Calculated properties

compound & method & remark & activation energy (E$_a$) relative to the adsorbed reactant state [eV] \\
\hline
the reaction SiClF3* → SiClF2* + F* on Si-terminated hexagonal MoSi2(10-11) & RPBE//rev-vdW-DF2 & the reactant is unbound in this method, so this means little & 1.15 \\